Simulation summary

Formula	Space group	Case	Theory	Remark	Result
Ta5Ge	Cmmm	-	HSE06	without LO-TO splitting	top zone-centre optical mode 206 cm-1
trigonal Pb5ZnSe2Te4	P3m1	-	r2SCAN	without LO-TO splitting	top zone-centre optical mode 185 cm-1
trigonal TaV5	P-3m1	-	PET-MAD-S 1.6 (machine-learned potential)	-	volume per atom 14.3 Å^3/atom
tetragonal Ni2Ag2SnSb	P4mm	-	OFR2	-	volume per atom 16.7 Å^3/atom
tetragonal Re3Si4	I4/mmm	pressure: 4 GPa	r2SCAN	without LO-TO splitting	top zone-centre optical mode 447 cm-1
rhombohedral Sc3InO6	R-3	-	PBEsol	without LO-TO splitting	top zone-centre optical mode 656 cm-1
triclinic AuBiW2O8	P-1	-	rVV10	-	conduction-band effective mass 1.17 mₑ
monoclinic Na2LiAg2AuC6	C2	-	PBEsol	-	static k value 5.9
monoclinic Al4O4I3Br	Cm	-	r2SCAN+D3(BJ)	-	volume per atom 19.0 Å^3/atom
Ga2AlN3	I-4m2	at 5 GPa	PET-OMAD-S (machine-learned potential)	-	lattice thermal conductivity (κ_xx + κ_yy + κ_zz)/3 at 300 K 120.5 W/(m·K); κ_ph(300 K) perpendicular to the c axis 133.3 W/(m·K); average κ_L at 300 K (isotopically pure) 132.2 W/(m·K)
monoclinic CsRbBi2S4	C2	-	MS1	doubtful: it includes the strain energy of another functional's geometry	ΔH_f -0.76 eV/atom
tetragonal MoCu4Al3	P4/mmm	-	SevenNet-0 (machine-learned potential)	-	lowest Γ-point phonon frequency excluding acoustic modes (imaginary reported as negative) 100.5 cm-1